Calculated properties

When Sr2TeOF6 (space group No. 9) is calculated with HSE06, the computed smallest direct band-gap energy Eg,dir is 5.85 eV. We ran r2SCAN+rVV10 on CuAgSe (space group No. 19) and found that its incompressibility is 55 GPa. We ran r2SCAN with spin-orbit coupling on TeOBr2Cl2 (space group No. 1) and found that its r2SCAN spin splitting at the valence band maximum is 80 meV, its Rashba spin-orbit coupling strength at the top of the valence band in r2SCAN is 0.32 eV Å, its fraction of the valence-band-edge spin texture along a single axis (r2SCAN) is 99 %, its overall uniaxial spin fraction at the valence band maximum in r²SCAN is 99 % and its conduction-band-edge spin splitting calculated with r²SCAN is 110 meV. When FeCo3Se4S4 (space group No. 146) is calculated with r2SCAN, the net spin moment is 0.25 μ_B/atom. We ran r2SCAN on Mo3TlTe3 (space group No. 176) and found that its rigidity modulus is 21 GPa and its modulus of elasticity is 52 GPa. We ran HSE06 on Li7O2N (space group No. 194) and found that its computed smallest direct band-gap energy Eg,dir is 3.88 eV. When ZnPdLu2 (space group No. 225) is calculated with r2SCAN, the volumetric mass density is 10.66 g/cm^3, the atomization energy per atom is 4.21 eV per atom and the DOS at EF is 0.47 per eV per atom. We ran r2SCAN on Pu2C3-type Lu2C3 (space group I-43d) and found that its cell volume per atom is 12.7 Å³ per atom. We ran r2SCAN+rVV10 on VNaCs2Br6 (space group No. 225) and found that its ΔEf is -1.70 eV per atom. We ran r2SCAN on NaFeO5S (space group No. 15) and found that its ΔEf is -1.70 eV per atom. When AlFeU (space group No. 63) is calculated with r2SCAN, the largest local moment is 2.36 μB, the saturation magnetization is 0.08 T and the absolute DOS spin polarization at EF is 58 %. When SnRa2Cl6 (space group No. 157) is calculated with DD-r2SCANH with spin-orbit coupling, the DD-r²SCANH Eg(min. direct) − Eg(fundamental) is 0.60 eV. We ran r2SCAN on TiK3As2 (space group No. 72) and found that its largest local moment is 0.84 μB, its saturation magnetization is 0.06 T and its energy advantage of parallel spin alignment over the best alternative arrangement is -0.2 meV per magnetic atom. We ran r2SCAN on BaMg2Ir2 (space group I4/mmm) and found that its computed bandgap is 0.00 eV. When BaAl2Si2 (space group Pnma) is calculated with r2SCAN, the ΔEf is -0.37 eV per atom. We ran r2SCAN on RuAgCa3O6 (space group No. 5) and found that its net spin moment is 0.00 μ_B/atom.